## MoNCl3 (I4/m, no. 87)
PBE results
mass density: 2.14 g cm⁻³
E_hull (compound itself excluded from the hull): 36 meV per atom
energy of cohesion: 3.91 eV per atom
experimental value: MoNCl3 (P-1): density = 2.93 g/cm³ (X-ray density)

## NbGeSb (P4/nmm, no. 129)
PBE results
volume per atom: 19.4 Å³ per atom